| Formula | Method | Distance to the nearest Au atom (at the step's foot) [Å] | Bader charge (at the step's foot) [e] | Magnitude of its Hirshfeld spin moment (at the step's foot) [μB] |
|---|---|---|---|---|
| a single Mg adatom at a close-packed step of Au(100) | r2SCAN+rVV10 | 2.66 | 1.51 | 0.00 |